Computed values

According to DFT-r2SCAN, oxygen interstitial (O_i) in a-InGaZnO$_4$ quenched at a rate of 3 K/ps (charge -2, as an oxide ion, with O bonded to Ga at 1.88 Å, Ga at 1.94 Å, In at 2.16 Å) (remark: a learned potential made the glass) has a wavenumber of the highest harmonic normal mode of the defect in a frozen host of 613 cm-1 and a net charge on that O (Bader partitioning) of -1.34 e.